Formula	System	Functional	Remark	log10 of the Mo(110)/Si₃N₄ uptake rate ratio at 150 °C	log10 of the Mo(110)/Si₃N₄ uptake rate ratio at 250 °C	log10 of the Mo(110)/Si₃N₄ uptake rate ratio at 350 °C
bare Mo(110) versus amorphous Si₃N₄ with 4.3 NH₂ and 4.3 NH per nm²	initial uptake of bis(cyclopentadienyl)dihydridomolybdenum after the inhibitor (dimethylamino)trimethylsilane (100 Pa; a layer with a one-molecule gap in each cell wherever it stays), precursor gas at 10 Pa	transition-state theory on optB88-vdW//r²SCAN+rVV10 (no better than guessing on published processes)	r2SCAN+rVV10 missed its lab check on sticking probabilities; first steps on ideal surfaces, not a film's selectivity; one patch of a glass that a learned potential made; the slab has a lower form; this approach missed its lab check on selectivity; uptake on Mo(110) may be too high	18.5	16.1	14.3